According to LAK, Sn6SSe2Te3 (space group C2/m) (remark: doubtful: it includes the strain energy of another functional's geometry) has a formation energy of -0.16 eV per atom. According to rev-vdW-DF2, Tl2SnTe3 (space group C2/m) has a formation energy of -0.20 eV per atom. Experiment gives SiO2 (low quartz (α-quartz), P3121) a formation enthalpy of -910.9 kJ/mol (298 K). According to DFT (LDA), SiO2 (silica) (space group P6222) (remark: doubtful: it includes the strain energy of another functional's geometry) has a formation energy of -3.03 eV per atom. At the DFT-PBEsol level, NbMo4 (space group R-3m) shows a formation energy of 0.33 eV per atom.